First-principles data

HISS gives PdZr2Si2 (Immm, no. 71) a density of states N(E) averaged over approximately E_F ± 0.2 eV of 0.420 states/eV per atom. SevenNet-l3i5 (machine-learned potential) predicts that LaBr2Cl (Cmcm, no. 63) (remark: doubtful: it relaxed to a cell whose proportions differ from the given one's by over 8%) has an ω_max(Γ) of the simulation cell of 218.5 cm-1.